- C3Y3Zn (P4/mmm): r2SCAN+D4 shear modulus 58 GPa, Young's modulus 148 GPa
- S3Tl3Y (P2_1/m): r2SCAN+rVV10 shear modulus 14 GPa, Young's modulus 36 GPa
- Co13Mn4Pr2 (R3m): r2SCAN shear modulus 43 GPa, Young's modulus 116 GPa
- FeGe2Rh4 (R-3m): r2SCAN shear modulus 84 GPa, Young's modulus 221 GPa
- O12Tm4Zr3 (P-1): r2SCAN+rVV10 shear modulus 84 GPa, Young's modulus 219 GPa
- Ge2Te (Cmcm): r2SCAN+D4 shear modulus 20 GPa, Young's modulus 50 GPa
- O9ScV3 (P2_1): r2SCAN+rVV10 shear modulus 70 GPa, Young's modulus 180 GPa
- Cu2O4Sr (I4_1/a): r2SCAN+rVV10 shear modulus 47 GPa, Young's modulus 127 GPa
- Ti10Ge3As3 (P-62m): LDA shear modulus 64 GPa, Young's modulus 168 GPa
- ScSi2 (I4_1/amd): r2SCAN shear modulus 73 GPa, Young's modulus 173 GPa
- NiAs-type AuSn: r2SCAN shear modulus 24 GPa, Young's modulus 65 GPa [experimental value: Young's modulus 71 GPa (δ, polycrystal, resonance)]
- CuGa3La (P4/nmm): r2SCAN shear modulus 35 GPa, Young's modulus 92 GPa
- Hf3Re (Immm): PBEsol shear modulus 77 GPa, Young's modulus 195 GPa
- BNZr4 (Imma): r2SCAN shear modulus 64 GPa, Young's modulus 164 GPa
- GeRuSm (P4/nmm): r2SCAN shear modulus 50 GPa, Young's modulus 127 GPa
- Ga3K (I-4m2): r2SCAN+rVV10 shear modulus 26 GPa, Young's modulus 65 GPa
- Hf4NbScSi4 (P4/m): r2SCAN shear modulus 101 GPa, Young's modulus 248 GPa
- TbRh2Ge2 (I4/mmm): r2SCAN shear modulus 72 GPa, Young's modulus 186 GPa
- CuSc3 (Pnma): r2SCAN+rVV10 shear modulus 37 GPa, Young's modulus 94 GPa
- BaBr6Sr2 (P-31m): r2SCAN+rVV10 shear modulus 6 GPa, Young's modulus 18 GPa
- Nb5Se2S2 (C2/m): r2SCAN shear modulus 64 GPa, Young's modulus 166 GPa
- ZnCoFe4O8 (F-43m): r2SCAN shear modulus 71 GPa, Young's modulus 187 GPa [experimental value: Co0.5Zn0.5Fe2O4 (alloy, Fd-3m): Young's modulus 164 GPa (polycrystal, sintered, measured density 5.19 g/cm3)]
- Ga6Se7 (P2_1/m): r2SCAN+rVV10 shear modulus 13 GPa, Young's modulus 33 GPa
- Cu8GaNb4O32Sr8Y3 (Imm2): r2SCAN+U shear modulus 69 GPa, Young's modulus 177 GPa
- Zr5SiSb3 (P63/mcm): r2SCAN+rVV10 shear modulus 77 GPa, Young's modulus 192 GPa
- Ge5Pt2 (C2/c): r2SCAN shear modulus 55 GPa, Young's modulus 144 GPa
- YSbSe3 (Pnma): r2SCAN shear modulus 19 GPa, Young's modulus 47 GPa
- Ba3Rh2Zn7 (I4/mmm): r2SCAN shear modulus 16 GPa, Young's modulus 42 GPa
- La3Mg3Ni2 (C2/m): r2SCAN shear modulus 21 GPa, Young's modulus 54 GPa
- Ag3Mg4Sn (R-3m): r2SCAN shear modulus 18 GPa, Young's modulus 50 GPa
- Ga3Zr5 (P6_3/mcm): r2SCAN+rVV10 shear modulus 74 GPa, Young's modulus 182 GPa
- SmInS3 (Pmc21): r2SCAN+rVV10 shear modulus 33 GPa, Young's modulus 86 GPa